tetragonal rutile tin(IV) oxide, +0.8% biaxial strain in the (001) plane | DFT (PBEsol) | minimum optical phonon frequency ω_min at the Γ point (imaginary modes negative) 110.8 1/cm
MgY2Te4 (P-6m2), -1% biaxial strain in the (0001) plane | DFT (PBE) | minimum optical phonon frequency ω_min at the Γ point (imaginary modes negative) 30.20 1/cm
CuZnO2 (P3m1, trigonal) | DFT (r2SCAN) | minimum optical phonon frequency ω_min at the Γ point (imaginary modes negative) 79.17 1/cm
nickeline (NiAs) (P63/mmc), -3% biaxial strain in the (0001) plane, other dimensions held | DFT (PBE) | minimum optical phonon frequency ω_min at the Γ point (imaginary modes negative) 151.9 1/cm
Zr3Hf2O10 (C2/m, monoclinic) | MACE-MPA-0 (machine-learned potential) | minimum optical phonon frequency ω_min at the Γ point (imaginary modes negative) 81.49 1/cm
PdCl2 (C2/m), on the lattice of CuCl2 | rev-vdW-DF2 | minimum optical phonon frequency ω_min at the Γ point (imaginary modes negative) 74.98 1/cm
Sr2TiHfO6 (P4mm, tetragonal) | DFT (LDA) | minimum optical phonon frequency ω_min at the Γ point (imaginary modes negative) -111.0 1/cm
GeSi5 (Pmma, orthorhombic), at 4.5 GPa | DFT (r2SCAN) | minimum optical phonon frequency ω_min at the Γ point (imaginary modes negative) 86.25 1/cm
D022 tantalum trialuminide, +1% uniaxial strain along [110] | DFT (PBEsol) | minimum optical phonon frequency ω_min at the Γ point (imaginary modes negative) 161.9 1/cm
Sc3InAl2N6 (P3m1), at 6 GPa | PET-OMAD-S (machine-learned potential) | minimum optical phonon frequency ω_min at the Γ point (imaginary modes negative) 94.08 1/cm
WMoSe4 (P-6m2, hexagonal), +3% biaxial strain in the (0001) plane | GFN1-xTB (tight binding) | minimum optical phonon frequency ω_min at the Γ point (imaginary modes negative) 17.07 1/cm
InScN2 (P3m1, trigonal), at 3 GPa | DFT (PBEsol) | minimum optical phonon frequency ω_min at the Γ point (imaginary modes negative) 122.2 1/cm | mean clamped-ion dielectric constant 6.882
TiSi (titanium monosilicide) (Cmmm, orthorhombic), -0.5% biaxial strain in the (010) plane | optB86b-vdW | minimum optical phonon frequency ω_min at the Γ point (imaginary modes negative) 126.5 1/cm
CaHfO2S (P4/mmm), at 9 GPa | DFT (PBE) | minimum optical phonon frequency ω_min at the Γ point (imaginary modes negative) -230.6 1/cm
CdPbAs2 (P-4m2, tetragonal), at 4 GPa | DFT (PBE) | minimum optical phonon frequency ω_min at the Γ point (imaginary modes negative) 18.80 1/cm
Ta4Al3Ru (Im-3m, cubic) | PET-OMat-S (machine-learned potential) | minimum optical phonon frequency ω_min at the Γ point (imaginary modes negative) -123.2 1/cm
CdI2-type hafnium(IV) selenide | r2SCAN+rVV10 | minimum optical phonon frequency ω_min at the Γ point (imaginary modes negative) 105.8 1/cm
InAlSb2 (P3m1), +0.5% biaxial strain in the (0001) plane | DFT (PBEsol) | minimum optical phonon frequency ω_min at the Γ point (imaginary modes negative) 35.97 1/cm
MgZn2S2Se (Imm2, orthorhombic) | PET-MAD-S 1.6 (machine-learned potential) | minimum optical phonon frequency ω_min at the Γ point (imaginary modes negative) 76.29 1/cm
La2PtVO6 (P4/mmm, tetragonal) | MACE-MPA-0 (machine-learned potential) | minimum optical phonon frequency ω_min at the Γ point (imaginary modes negative) -216.0 1/cm
matlockite-type yttrium oxide chloride, +3% biaxial strain in the (110) plane | DFT (PBE) | minimum optical phonon frequency ω_min at the Γ point (imaginary modes negative) 52.33 1/cm | mean clamped-ion dielectric constant 4.157 | orientationally averaged refractive index in the long-wavelength limit 2.039
fluorite PrO2 (Fm-3m, cubic), at 12 GPa | PET-OMat-S (machine-learned potential) | minimum optical phonon frequency ω_min at the Γ point (imaginary modes negative) 284.7 1/cm
GaIn2Sb3 (P3m1, trigonal) | PET-OMat-S (machine-learned potential) | minimum optical phonon frequency ω_min at the Γ point (imaginary modes negative) 24.89 1/cm
ScTeCl, 2D sheet, +1% biaxial strain in its plane | PET-MAD-S 1.6 (machine-learned potential) | minimum optical phonon frequency ω_min at the Γ point (imaginary modes negative) 123.0 1/cm